We ran DD-RSH-CAM with spin-orbit coupling on In(SH)S [Pmn2₁, orthorhombic] and found that its calculated difference between the lowest direct and fundamental band gaps (E_dir − Eg) in DD-RSH-CAM is 0.06 eV.

We ran r²SCAN+rVV10 on Li₂CaBi₂ [I4/mmm, tetragonal] and found that its magnetic moment per atom is 0.00 μ_B/atom.

When LaNiAl4 [Cmcm] (compare: mixture) is calculated with RPBE, the GGA-RPBE atomic volume is 19.00 Å^3/atom and the formation energy computed using the RPBE functional is -0.527 eV per atom.

When ZrI2F2 [I4/mmm] (temperature: 300) is calculated with Boltzmann equation in PET-MAD, on a structure that the potential relaxed and DFT didn't, the proportion of lattice thermal conductivity due to interband phonon tunnelling at 300 K (Boltzmann transport, machine-learned interatomic potential) is 3 %, the four-phonon scattering fraction for heat-carrying phonons at 300 K (BTE, MLIP) is 20 % and the Λ at κ_cum/κL = 0.5 (MLP-based phonon BTE, 300 K) is 11.7 nm.

When niobium dioxyfluoride [Pma2, orthorhombic] is calculated with r²SCAN, of the electrons alone, the refractive index (RI) is 2.065 and the birefringence magnitude is 0.428.

We ran r²SCAN on RuGaAl [P4/nmm] and found that its magnetic moment per atom is 0.00 μ_B/atom.

When IrOsO₄ [I4₁md, tetragonal] is calculated with r²SCAN (remark: the magnetic order is undecided), the magnetic moment per atom is 0.00 μ_B/atom.

We ran r²SCAN+D4 on NbON [Pmmn] and found that its mh* along the lightest direction is 0.18 m_0, its energy separation between the highest and second-highest valence bands at the VBM k-point is 0.51 eV and its average in-plane mh* is 0.25 m_0.

When zirconium(IV) chloride [Cmmm, orthorhombic] (temperature: 600, bands: hse06, doping: 20) is calculated with Boltzmann transport with scattering in proportion to the density of states (r²SCAN's bands fitted to HSE06's, with spin-orbit coupling), the Seebeck coefficient at 600 K and an electron concentration of 10²⁰ cm⁻³ with a scattering rate proportional to the density of states is -328 μV K⁻¹ and the Seebeck coefficient at 600 K and a hole concentration of 10²⁰ cm⁻³ (scattering rate proportional to the DOS) is 334 μV K⁻¹.

When BiRhS [Pca2₁, orthorhombic] is calculated with HSE, the calculated lowest direct bandgap is 1.08 eV.

When NaBa₂AuO₄ [P4/mmm, tetragonal] is calculated with r²SCAN, the shear elastic modulus is 47 GPa and the modulus of elasticity in tension is 119 GPa.

When beta-CsBiS₂ is calculated with r²SCAN+rVV10, the heat of formation is -0.88 eV per atom.

When KHg4 [I4/mmm] is calculated with r²SCAN, the heat of formation is -0.20 eV per atom. When KHg4 (phase not stated) is measured, the formation enthalpy is -90 kJ/mol.

When YScS₂ [P6̄m2, hexagonal] is calculated with anisotropic Eliashberg theory in r²SCAN, the anisotropic Migdal–Eliashberg critical temperature Tc calculated with r²SCAN is 0.0 K.

When GaRhO₃ [R3̄, rhombohedral] (gap: HSE06, wavelength: 589, thickness: 500) is calculated with r²SCAN with independent particles and HSE06's gap, at 589 nm, the refractive index n at 589 nm (below the direct band gap) is 2.49 and the birefringence Δn at 589 nm for a photon energy below the direct gap is 0.079.

When BaMg7Hg2 [P4/mmm] (wavelength: 633, thickness: 10) is calculated with GGA-PBEsol, the C* is 2, the integrated solar absorptance A_sol of an optically flat surface is 15 %, the visible light transmission (VLT) at 10 nm film thickness is 26 %, the spectral bandwidth of optical hyperbolicity is 0.00 eV and the reflectance contrast between polarisations at 633 nm is 2 points.